According to rev-vdW-DF2, the reaction MoOCl3* → MoCl3* + O* on Mo(110) precovered with 14.3 Al per nm² (1.12 nm² cell) (remark: further bonds break past the saddle) has a Mo-O distance in the transition state (breaking bond) of 2.62 Å, a magnitude of the transition state's imaginary frequency (rigid slab) of 78 cm-1, a net Bader charge on the adsorbate in the transition state of -3.94 e and a zero-point correction to the forward barrier of -0.03 eV.